We ran MS0 on In2Ga3AlAs6 (#5) (C2 ordered phase, 36% dissimilar pairs) (remark: doubtful: it includes the strain energy of another functional's geometry) and found that its total energy with respect to the C222-ordered phase is -1.617 meV/atom.